Computed values

W adatom on free-standing single-layer hexagonal BN with a four-atom vacancy (one N plus its three nearest neighbours) whose 6 rim atoms are singly H-terminated
functional: rev-vdW-DF2 on r2SCAN+rVV10 geometries
remark: not checked against measurements; assumes that the spin changes freely
barrier to cross the sheet from its landing position: 0.68 eV

Si_Hf in the TiN(001)–m-HfO2(010)–TiN(001) capacitor stack with 3.7 surplus O per nm², interface 1, m-HfO2 side, 3.6 Å from the electrode's surface plane, site bonded to 6 O, 9.4×10¹³ /cm²
functional: LAK
remark: one site in one model; includes a wider rearrangement of the stack; only its sign was checked against measurements
ΔΦ_e, positive for increasing effective work function: -0.10 eV

dissociation of adsorbed MoF6 into adsorbed MoF5 and F on NH-precovered Mo(110) (5.3 NH per nm²), lateral cell area: 1.12 nm²
functional: rev-vdW-DF2
remark: this method missed its lab check on clean surfaces' barriers; the layer rearranges into a higher form than its reference, and a lower one may exist; any barrier to entering the layer is left out; DFT didn't follow the whole path; the saddle is mainly another motion than the bond's breaking
transition-state level on the energy profile, with the gas-phase reactant as zero: -2.53 eV

hexagonal La2O3 in P-3m1, #164, Ni substitutional on La (NiLa)
functional: r²SCAN
local magnetic moment on the Ni atom in charge state 0, within its PAW sphere: 0.81 μ_B
local magnetic moment on the Ni atom in charge state -1, within its PAW sphere: 1.65 μ_B
local magnetic moment on the Ni atom in charge state -2, within its PAW sphere: 0.93 μ_B

gaseous Ru(NMe2)2, name: bis(dimethylamido)ruthenium
functional: r2SCAN-D4//ωB97X-D3(BJ)
remark: not checked against measurements; a ground state's spin is unsure
adiabatic EA: 0.80 eV
vertical detachment energy of the anion: 1.04 eV

orthorhombic NiScSi3 in Cmmm, #65, after r2SCAN structural relaxation, unit cell with c < a < b
functional: r2SCAN + Boltzmann transport with a constant mean free path
remark: this method missed its lab check; a component's sign depends on the scattering that is assumed; the bands' parts of the mean Hall coefficient nearly cancel, so unequal scattering could change even its sign; so anisotropic that a polycrystal's value can lie far from the mean
ordinary low-field Hall coefficient R_H for B ∥ a at 295 K (negative for electrons): -1.47 ×10⁻¹⁰ m³/C
normal Hall coefficient at 295 K (low field along b, negative for n-type conduction): 4.21 ×10⁻¹⁰ m³/C
weak-field ordinary Hall constant at 295 K for a c-axis field (positive if hole-like): -2.63 ×10⁻¹⁰ m³/C
direction-averaged ordinary low-field Hall coefficient R_H at 295 K (negative for electrons): 0.036 ×10⁻¹⁰ m³/C

orthorhombic V3B4 in Immm, #71
functional: RPBE//rev-vdW-DF2
remark: not checked against measurements
formation enthalpy: -0.8 eV/atom
experimental value: formation enthalpy = -486.6 kJ/mol (298 K)

c-[C(CH2CH3)(SiCl2)CHCHCHCH] adsorbed on NiSi2(111) with Si termination
functional: rev-vdW-DF2
remark: this method missed its lab check
formation energy referenced to gas-phase CH4, SiH4, HCl and H2: 4.09 eV